harmonic transition-state theory on r²SCAN+rVV10//rev-vdW-DF2 predicts that the reaction SiH4* + F* → SiH3* + HF* on Si/Ti-terminated C54-TiSi2(131) (axes a < b < c) (remark: the same calculation in rev-vdW-DF2 missed its lab check on barriers; a lower path, on which other bonds change too, may exist) has a log10 of the forward rate constant in s⁻¹ (200 °C, per site at unit coverages) of -7.3, a log10 of the forward rate constant in s⁻¹ (300 °C, per site at unit coverages) of -3.7, a log10 of the forward rate constant in s⁻¹ (400 °C, per site at unit coverages) of -1.2 and a log10 of the backward rate constant in s⁻¹ (300 °C, per site at unit coverages) of 3.1.
HSE06-D3(BJ)//r²SCAN+rVV10 predicts that the ligand transfer F* + HBr → Br* + HF, which hands Br to a top Hf atom (originally bonded to 5 F and 3 O) on fluorinated m-HfO2(-111) with 18.3 F/nm² (1.31 nm² cell) (remark: r2SCAN+rVV10 missed its lab check on barriers; a higher saddle may lie on the way; a lower path may exist; a surface atom is also pulled from its site; other bonds change too; the product has a lower form; the saddle covers only part of the step; the starting site has a lower form; the surface is metastable, as it has a lower form) has an overall barrier (largest rise from any state to a later one, desorption included) of 1.03 eV.
PBEsol (partly with r²SCAN force constants) + T-matrix and Boltzmann transport gives a B-on-In substitution in bixbyite In2O3 (space group Ia-3) (C2-symmetric In site, charge +3, 1 unpaired electron, B relaxed off the site, no free-carrier scattering, 1e20 defects/cm³) (remark: the same calculation in r2SCAN missed its lab check on dopants that give free carriers; leaves out scattering by the defect's spin or reorientation; rough, as an atom is too loosely held to be harmonic) a lattice thermal conductivity at 300 K (with only the defect's mass change) of 12.2 W/(m K).
r²SCAN+rVV10 gives the band of the antisymmetric Si-H stretch of SiH2 bonded to Cl and Ge (one mode per cell) at the reacting site after the step SiH2Cl2(g) → SiH2Cl* + Cl* (at two bonded surface atoms (bare Ge and bare Ge)) on H/Si(110) (H-capped everywhere but the reacting site) (1.3 nm² cell) (remark: not checked against measurements; the product may have lower forms) an infrared intensity (per cell, field normal to the surface) of 0.1 km/mol.
HSE06 gives the H-N pair (H_i–N_O) in θ-Al2O3 (space group C2/m) (charge -1, spin 1/2, on the O site with 3 Al at a mean 1.83 Å, about Cs symmetry, nucleus: Al with 6 O at 1.82 to 2.01 Å, 4.1 Å from the atom with the most spin, mean of 2 alike) (remark: this charge is never the stable one; the isotropic part lacks core polarization) an isotropic ²⁷Al hyperfine coupling a of 39.8 MHz and an axial ²⁷Al hyperfine coupling b (A∥ = a + 2b) of 1.29 MHz.
r2SCAN predicts that a near-interface V_O–N defect in the o-HfO2(100)/a-SiO2 stack (0.7 Å into the orthorhombic HfO2 from interface 1) (remark: one site in one model; not checked against measurements) has a binding energy (positive if bound) relative to a free N atom (charge +1 before and after) of 4.04 eV, a binding energy (positive if bound) relative to a free N atom (charge 0 before and after) of 6.30 eV and a binding energy (positive if bound) relative to a free N atom (Fermi level at the CBM of orthorhombic HfO2) of 9.01 eV.
harmonic transition-state theory on r²SCAN+rVV10//rev-vdW-DF2 gives Si3H8* scission to SiH3SiHSiH3* + H* on Si-terminated RhSi (011) (MnP structure type, axis convention b < a < c) precovered by 8.8 Cl nm⁻² (1.58 nm² cell) (remark: the same calculation in rev-vdW-DF2 missed its lab check on clean surfaces' barriers; an adsorbed state may be short-lived; the barrier may be far too high, as the path may not begin at the reactant's lowest pose; the layer rearranges into a higher form than its reference, and a lower one may exist; the barrier may be too low, as DFT didn't follow the whole path) a log10 of the backward rate constant in s⁻¹ (300 °C, per site at unit coverages) of -6.4.
optB88-vdW//rev-vdW-DF2 predicts that the Rh(CH2CHCH2)(CO)2/RhAl(110) adsorption system (Al/Rh-terminated, 5.9 CH3/nm² preadsorbed) (1.01 nm² cell) (remark: the same calculation in rev-vdW-DF2 missed its lab check on clean surfaces) has an adsorption energy (negative if bound) of -2.11 eV and a change in adsorption energy from the clean surface (positive if weaker) of 0.79 eV.
BEEF-vdW + harmonic transition-state theory on rescaled rev-vdW-DF2 geometries and vibrations predicts that inward diffusion of F at the Mo(111) surface (the most weakly bound atom of an adsorbed layer of 5.8 F atoms/nm² (3 per cell), with the others left on the surface, from its most stable site on the surface to that up to 2.15 Å deep) (remark: not checked against measurements; metastable, as a structure with another adatom moved lies lower; a lower route may have been missed) has a log10 of the rate constant in s⁻¹ (200 °C) of -48.5, a log10 of the rate constant in s⁻¹ (300 °C) of -37.8 and a log10 of the rate constant in s⁻¹ (400 °C) of -30.4.
HISS predicts that a Bi-on-Y substitution in cubic Y2O3 (space group Ia-3) (on the Y site with 6 O neighbours at a mean 2.28 Å, net spin 1 μB at charge -1 and 0 μB at charge -2, in a metastable form at charge -2) (remark: one charge is never the lowest (negative U)) has a mass-weighted displacement ΔQ between the charge states (-1/-2) of 6.73 amu^½ Å and a largest displacement of an atom between the charge states (-1/-2) of 0.44 Å.
rev-vdW-DF2//r²SCAN+rVV10 predicts that the reaction Zr* + 4 F* + 2 CO(g) → ZrF4(CO)2(g) at the added Zr atom (originally bonded to 6 F) on β-ZrF4(100) with one added ZrF4 unit (1.54 nm² cell) (remark: not checked against measurements) has an overall reaction energy per atom removed of 0.86 eV.
PBEsol predicts that Bi/Ta co-substituted anatase TiO2 with 1 Bi and 1 Ta on the Ti sublattice per 16 f.u. (lowest arrangement found, stress-free, space group P1) (remark: not checked against measurements) has a lowest zone-center optical phonon (48-atom cell, no LO-TO splitting) of 52 cm-1 and a highest zone-center optical phonon (48-atom cell, no LO-TO splitting) of 893 cm-1.
HSE06 gives interstitial O near the interface of SiO2 on the polar faces of 4H-SiC (0.7 Å into the amorphous SiO2 from interface 1, the Si face, (0001), of 4H-SiC against SiO2, bonded to 1 C + 1 Si at charge +2, bonded to 1 Si at charge -2, Fermi level at the VBM of 4H-SiC, against O2 molecules) (remark: one site in one model; not checked against measurements) a formation energy (charge +2) of -4.58 eV, a formation energy (charge +1) of -3.92 eV, a formation energy (charge 0) of -3.47 eV, a formation energy (charge -1) of 0.46 eV and a formation energy (charge -2) of 3.74 eV.
r2SCAN gives Si3Ge:As (P-4m2, [As] = 1.9×10²⁰ cm⁻³, 0.521% of Si sites) (ordered alloy, periodic array of neutral dopants, site beside 2 Si and 2 Ge, at the undoped r2SCAN lattice, site symmetry mm2, no spin-orbit coupling) (remark: not checked against measurements; another form is close in energy, and other methods may prefer it) a dopant scattering potential for electrons (rms matrix element times cell volume, between states 0.40 Å⁻¹ apart and 0.20 eV from the band edge) of 53 eV Å³.
r²SCAN+rVV10 predicts that the band of the torsion of OH bonded to Si (the lower in wavenumber of 2 such; one mode per cell) at the reacting site after the step O-H* + SiMe3(NEt2) → O-SiMe2(NEt2)* + CH4 on α-cristobalite SiO2(101) with 4.9 single silanols per nm² (1.6 nm² cell) (remark: the product may have lower forms; less sure, as it couples to atoms that were held) has a share of the named motion in the band of 80 %.
HSE06 on r²SCAN geometries gives an O atom (bonded to 2 Ga and 2 Zn; to 2 Ga and 1 Zn without the defect; 3.47 Å from the defect) at interstitial H (charge +1; as a hydroxyl; nearest metals Ga at 2.3 Å, Ga at 2.4 Å, Ga at 2.6 Å, Zn at 2.6 Å and Zn at 3.0 Å) in amorphous Ga-Zn-O with Ga:Zn = 2:1 (remark: such values missed their lab check; a learned potential made the glass) a quadrupole coupling C_Q of ¹⁷O of -3.28 MHz.
r²SCAN ΔSCF on r²SCAN+rVV10 geometries gives a Si atom (bonded to 3 Cl and Si; one of 2 alike) of intact adsorbed Si2Cl6 on bare, unpassivated (101) surface of the anatase polymorph of TiO2 (coverage 0.86 per nm²) (remark: its lab check passed, but had no case like this; at best metastable, as a reacted form is lower) a core-level Si 2p3/2 binding energy (from the vacuum level of the adsorbate-free surface, calibrated to one measured line) of 108.78 eV.
r²SCAN on r²SCAN+rVV10 geometries gives a freestanding HfO2 membrane with (101) faces and 6 cation layers, derived from the tetragonal P42/nmc polymorph (indexed on a 3.6 × 3.6 × 5.2 Å cell, with 2 H2O taken up on each face, doped with 2 Al for Hf and 1 O vacancy per 45 Å² cell, dopants in the outermost cation layer at the face with the lower vacuum level before doping) (remark: the same calculation in r2SCAN+rVV10 missed its lab check; includes the doped film's leaving its phase) a segregation energy from the film's middle (negative if favorable) of -0.581 eV per Al.
collision-limit rate theory on PBE0-D3(BJ)//ωB97X-D3(BJ) predicts that the gas-phase ligand exchange TiH2Cl2 + BH3 → TiH3Cl + BH2Cl (remark: not checked against measurements; no saddle was found, and the real rate may be far lower; the pair may be trapped as a complex) has a log10 of an upper bound on the rate constant in cm³ molecule⁻¹ s⁻¹ (100 °C, high-pressure limit) of -23.9, a log10 of an upper bound on the rate constant in cm³ molecule⁻¹ s⁻¹ (200 °C, high-pressure limit) of -20.7, a log10 of an upper bound on the rate constant in cm³ molecule⁻¹ s⁻¹ (300 °C, high-pressure limit) of -18.6 and a log10 of an upper bound on the rate constant in cm³ molecule⁻¹ s⁻¹ (400 °C, high-pressure limit) of -17.1.
rev-vdW-DF2 predicts that a bilayer of SnSSe (S-Sn-Se from the bottom) on ZrS2 sliding from AbC AcB to AbC BaC stacking (sites lettered from the bottom, anions in capitals, strained to a common lattice) (remark: not checked against measurements; sensitive to the choice of valence shells) has an interlayer binding energy (in AbC AcB stacking) of 17.75 meV/Å², a sliding barrier (out of AbC AcB stacking) of 20.16 meV per unit cell, a sliding barrier per area (out of AbC AcB stacking) of 1.695 meV/Å², a sliding barrier (out of AbC BaC stacking) of 9.37 meV per unit cell and a peak interlayer shear stress (out of AbC AcB stacking) of 367 MPa.
transition-state theory with Eckart tunneling on r²SCAN-D4//ωB97X-D3(BJ) gives the gas-phase abstraction Ir(EtCp)(CO)2 + Cl → Ir(cyclo[C(CH2CH2)CHCHCHCH])(CO)2 + HCl (remark: not checked against measurements; the pair may be trapped as a complex) a log10 of the rate constant in cm³ molecule⁻¹ s⁻¹ (100 °C, high-pressure limit) of -9.4, a log10 of the rate constant in cm³ molecule⁻¹ s⁻¹ (200 °C, high-pressure limit) of -9.4, a log10 of the rate constant in cm³ molecule⁻¹ s⁻¹ (300 °C, high-pressure limit) of -9.4 and a log10 of the rate constant in cm³ molecule⁻¹ s⁻¹ (400 °C, high-pressure limit) of -9.4.
r2SCAN predicts that Si diffusion via vacancies in cubic Al (space group Fm-3m) (on Al's site, paired with a vacancy of Al) (remark: not checked against measurements) has a migration barrier (in all three dimensions) of 0.70 eV, a top of the highest hop in which the guest moves (above the lowest guest-vacancy pair) of 0.63 eV and a solute-vacancy binding energy (positive if they attract) of 0.08 eV.
r2SCAN predicts that the Si-Sc pair (Si_Hf–Sc_Hf) in ordered Hf0.5Zr0.5O2 (space group Pc) (polar orthorhombic phase, Hf and Zr in alternate (001) planes, charge -1) has a Bader charge of Zr (one atom 2.8 Å from the defect's centre) of 2.66 e, a Bader charge of O (one atom 3.1 Å from the defect's centre) of -1.34 e, a Bader charge of O (one atom 3.2 Å from the defect's centre) of -1.30 e, a Bader charge of O (one atom 3.5 Å from the defect's centre, the lower in value of 2 sorts there) of -1.51 e, a Bader charge of O (one atom 3.5 Å from the defect's centre, the higher in value of 2 sorts there) of -1.31 e and a Bader charge of O (one atom 3.7 Å from the defect's centre, the lower in value of 2 sorts there) of -1.33 e.
r2SCAN predicts that Sn diffusion via vacancies in cubic IrAl (space group Pm-3m) (starting from Sn on Ir's site and a vacancy of Ir, whose lowest pair has Sn moved to Al's site) (remark: not checked against measurements; the ideal crystal is unstable in this method; activation energies built on it missed their lab check) has a migration barrier (in all three dimensions) of 4.34 eV and a top of the highest hop in which the guest moves (above the lowest guest-vacancy pair) of 4.34 eV.
DD-r²SCAN predicts that Ir on Zn's site in wurtzite ZnO (space group P63mc) (net spin 1 μB at charge +2 and 2 μB at charge +1) (remark: such values missed their lab check) has an emission width at 0 K (hole capture at charge +1) of 0.43 eV.
PBEsol on HSE06 geometries gives Cd on Ge's site in diamond-cubic Ge (space group Fd-3m) (at the measured lattice, charge -1, spin 1/2, about Cs symmetry, nucleus: Ge with 4 Ge at 2.44 to 2.46 Å, 6.25 Å from the atom with the most spin, mean of 2 alike) (remark: probably depends on the cell's size; sensitive to the k-mesh) a net spin on the atom (in its Voronoi cell) of 0.024 electrons.
LC-ωPBE-D3(BJ)/SMD//B3LYP-D4 predicts that peracetic acid oxidation of the Si-H bond of SiH(OH)2-H in water (3 further explicit waters, etchant at 1 mol/L, multistep oxidation) (remark: this method missed its lab check; the change with temperature is unreliable) has a log10 of the Eyring rate per bond in s⁻¹ (80 °C, 1 mol/L of etchant) of -5.6.
r2SCAN gives an O atom (neighbours Ga at 1.85 Å (which has 3 O), Ga at 1.93 Å (5 O), Zn at 2.10 Å (4 O), Zn at 2.20 Å (4 O); 2.34 Å from the defect) at an O vacancy with one H 2.4 Å away (charge 0; as H on metal; the missing O was bonded to 1 Ga and 3 Zn; the metals nearest to the vacant site are Ga at 1.7 Å, Zn at 2.1 Å, Zn at 2.1 Å, Zn at 2.5 Å and Ga at 3.2 Å) in amorphous Ga-Zn-O with Ga:Zn = 1:5 (remark: not checked against measurements; a learned potential made the glass; this form is never the stable one in HSE06) an isotropic ¹⁷O hyperfine coupling of -57.9 MHz, a principal ¹⁷O hyperfine value (smallest in size) of -44.5 MHz, a principal ¹⁷O hyperfine value (middle in size) of -44.8 MHz and a principal ¹⁷O hyperfine value (largest in size) of -84.4 MHz.
r²SCAN ΔSCF predicts that the vacancy-Ga pair (V_O–Ga_Ge) in rutile GeO2 (space group P42/mnm) (charge -1, atom: Ga with 5 O at 1.87 to 1.91 Å, part of the defect) (remark: such values missed their lab check, which had only other elements) has a core-level Ga 2p binding-energy shift (relative to Ga on Ge's site at charge -1) of 0.34 eV, an initial-state part of the Ga 2p shift (relative to Ga on Ge's site at charge -1) of 0.53 eV and a final-state (screening) part of the Ga 2p shift (relative to Ga on Ge's site at charge -1) of -0.19 eV.
r2SCAN gives hexagonal TiB2 (space group P6/mmm) (AlB2-type structure, in shear on (0001) along [1-100], other stresses relaxed) a strain energy (at 21% shear strain) of 270.0 meV/atom, a strain energy (at 24.5% shear strain) of 350.8 meV/atom, a strain energy (at 28% shear strain) of 435.4 meV/atom, a strain energy (at 31.5% shear strain) of 522.1 meV/atom and a strain energy (at 35% shear strain) of 607.4 meV/atom.
rev-vdW-DF2 predicts that HCl adsorbed on Si-terminated NbSi2(10-12) precovered with 13.7 F per nm² (1.53 nm² cell) (remark: this method missed its lab check on clean surfaces; the surface itself rearranges; may include a further rebuilding of the surface) has an adsorption energy (negative if bound) of -0.27 eV and a change in adsorption energy from the clean surface (positive if weaker) of -0.04 eV.
TASK predicts that V_Se with an added Cl in the near-interface region of amorphous HfO2 on a WSe2 monolayer (1.6 Å into the monolayer WSe2 from interface 1) (remark: one site in one model; shallow levels aren't counted; its depth differs with its charge) has a stable charge with the Fermi level at the VBM of monolayer WSe2 of 1 e and a stable charge with the Fermi level at the CBM of monolayer WSe2 of -2 e.